| compound | space group | system | functional | remark | result |
|---|---|---|---|---|---|
| As1 Cs4 P1 Zn1 | R3m | - | GGA-PBEsol | - | hole effective mass (harmonic mean over directions) 1.055 m₀ |
| CeLaTe₆ (cerium lanthanum telluride) | - | free-standing 2D crystal, +1% biaxial strain in its plane | GGA-PBEsol | doubtful | DOS near EF (about ±0.2 eV) 0.738 states/eV per atom; spin polarisation in the vicinity of the Fermi level 62.82 % |